compound	space group	case	lab value	theory	remark	result
4H-SiC	P63mc	Al on Si's site next to B on C's site	-	r²SCAN	-	transition level (0/4+) above E$_v$ -0.37 eV; acceptor level (−/0) above E$_v$ 0.56 eV; double acceptor level (2−/−) above E$_v$ 1.56 eV
RuMo$_2$Se$_4$	#2	substitutional F on the Se site, 2i site at (0.28, 0.79, 0.78)	-	HSE	further charges may be stable	donor level (0/+) above E$_v$ 0.58 eV; donor level (0/+) below E$_c$ 0.33 eV
Y$_3$Cu$_3$Sb$_4$	#220	Y-on-Cu antisite	-	HSE	further charges may be stable	double donor level (+/2+) above E$_v$ 0.45 eV; double donor level (+/2+) below E$_c$ 0.18 eV
Sb$_2$Te$_2$S	#166	vacant Sb site	-	HSE	-	acceptor level (−/0) above E$_v$ 0.00 eV; acceptor level (−/0) below E$_c$ 0.46 eV; double acceptor level (2−/−) above E$_v$ 0.00 eV; double acceptor level (2−/−) below E$_c$ 0.46 eV; triple acceptor level (3−/2−) above E$_v$ 0.00 eV; triple acceptor level (3−/2−) below E$_c$ 0.46 eV
ordered CdTe$_{0.75}$Se$_{0.25}$	#25	vacant Cd site, 1a position with (x, y, z) = (0, 0, 0)	-	HSE	further charges may be stable	transition level (0/2+) above E$_v$ 0.30 eV
Ag$_2$CdSnSeS$_3$	#8	substitutional N on the Se site	-	HSE	-	acceptor level (−/0) above E$_v$ 0.47 eV; acceptor level (−/0) below E$_c$ 0.65 eV
Tm$_3$B$_5$O$_{12}$	#53	substitutional Zr on the Tm site, Wyckoff position 4e at (0.13, 0, 0)	-	HSE	4f levels left out	acceptor level (−/0) above E$_v$ 7.01 eV; acceptor level (−/0) below E$_c$ 0.16 eV
Ga$_2$AlSb$_3$	#119	Sb-on-Al antisite	-	DD-RSH-CAM	-	double donor level (+/2+) above E$_v$ 0.45 eV; double donor level (+/2+) below E$_c$ 0.83 eV; donor level (0/+) above E$_v$ 0.75 eV; donor level (0/+) below E$_c$ 0.53 eV
alpha-germanium	-	substitutional Cr atom	Ge (Fd-3m): defect level above the valence band = 0.12 eV (for Cr, 300 K, acceptor)	HSE	further charges may be stable	acceptor level (−/0) above E$_v$ 0.26 eV; acceptor level (−/0) below E$_c$ 0.50 eV
Zr$_3$Sn$_2$Se$_8$	#12	substitutional vanadium on the Zr site, site multiplicity 4, Wyckoff letter h, frac. coords 0 0.26 0.5	-	HSE	further charges may be stable	double acceptor level (2−/−) above E$_v$ 0.53 eV; double acceptor level (2−/−) below E$_c$ 0.37 eV
chalcopyrite MgGeSb$_2$	-	substitutional As on the Ge site	-	HSE	-	donor level (0/+) above E$_v$ 0.63 eV; donor level (0/+) below E$_c$ 0.37 eV
chalcopyrite CuBSe2	I-42d	B vacancy	-	HSE	-	double acceptor level (2−/−) above E$_v$ 0.66 eV; double acceptor level (2−/−) below E$_c$ 1.73 eV; triple acceptor level (3−/2−) above E$_v$ 1.22 eV; triple acceptor level (3−/2−) below E$_c$ 1.17 eV